Computed values

[LDA on r2SCAN+rVV10 geometries] a free-standing (100) film of 6 cation layers cut from polar orthorhombic (Pca21) ZrO2, polar axis c, with 2 HCl taken up on each face per 26 Å² cell (remark: not checked against measurements; the bare film is only metastable): mean HCl uptake energy per molecule, relative to the adsorbate-free film (negative if downhill) = -1.732 eV
[one-shot HSE06 on r2SCAN+rVV10 orbitals and geometries] a free-standing (100) film of 6 cation layers cut from polar orthorhombic (Pca21) Hf0.5Zr0.5O2, polar axis c, Hf and Zr in alternate planes, with 1 NH3 taken up on each face per 26 Å² cell (remark: not checked against measurements; the bare film is only metastable): mean NH3 uptake energy per molecule, relative to the adsorbate-free film (negative if downhill) = -0.961 eV